Calculated properties

Formula; Space group; Case; Theory; Remark; Result
CaCu5-type lanthanum pentanickel; -; neutral vacant lanthanum site, supercell size: 36 atoms; DFT (PBEsol); -; "mean outward shift of the defect site's first shell of neighbours -0.093 Å; largest shift of a host atom 0.326 Å"
SnGe3(11-20) surface; #156; H-terminated 4.2 Å slab; DFT (PBEsol); -; "distance between the film's outermost nuclei other than H 2.153 Å; shortest distance between two atoms other than H 2.430 Å"
Hf4CN3; Pm-3m; B substituting for C, 1 in 4; r2SCAN meta-GGA; -; substitution energy 0.74 eV
L12 PtNi3(1 1 1) surface; #221; 8.3 Å thin film; DFT (PBEsol); -; calculated band gap 0.00 eV
CuPt-ordered In2PAs(11-20) surface; -; 8.5 Å thin film; DFT (PBEsol); -; surface energy 0.60 J/m2
NaLi2Ga3S3Se3; #157; -; r2SCAN+D4; doubtful: it includes the strain energy of another functional's geometry; energy of formation -0.95 eV/atom
SrPbHfTiO6; I-4; -; SevenNet-0 (machine-learned potential); -; highest zone-centre vibration of the computed cell 784.6 cm⁻¹
Hf2Ti3MoN6; Cm; -; DFT (PBEsol); -; energy of formation -1.70 eV/atom